DFT results

DFT (r2SCAN) predicts that BCaPd<sub>2</sub>Pt (space group No. 99) has a nearest-neighbour Pt–B distance of 2.01 Å, a nearest-neighbour Pd–B distance of 2.19 Å and a nearest-neighbour Ca–Pt distance of 2.90 Å. DFT (r2SCAN) predicts that MgPd<sub>3</sub>Sb (space group No. 10) has a Drude plasma frequency of 4.10 eV, a Fermi velocity v<sub>F</sub> (rms) of 5.86 ×10⁵ m/s, a product of resistivity and mean free path of 18.4 ×10⁻¹⁶ Ω m², a lowest plasma frequency ω<sub>p</sub> of 3.49 eV, a maximum plasma energy ħω_p of 4.87 eV and a resistivity × MFP along the best axis of 13.4 ×10⁻¹⁶ Ω m².